## bare Ag(111) surface, surface Ag atom (bonded to 12 Ag; 2.3 Å below the surface's top heavy atom; one of 16 alike)
PBEsol ΔSCF on r2SCAN+rVV10 geometries results
binding energy of the Ag 3d5/2 photoemission line (zero at the Fermi level, calibrated using one measured line): 368.36 eV
ΔBE(Ag 3d5/2) vs. the substrate peak: 0.05 eV